DFT results

- hexagonal neptunium bromide NpBr3 [P63/m, No. 176]: r2SCAN+rVV10 vibrational free energy at 50 K 19 meV per atom, vibrational free energy at 100 K 12 meV per atom, vibrational free energy at 200 K -17 meV per atom, vibrational free energy at 298 K -57 meV per atom, vibrational free energy at 600 K -224 meV per atom, vibrational free energy at 1000 K -506 meV per atom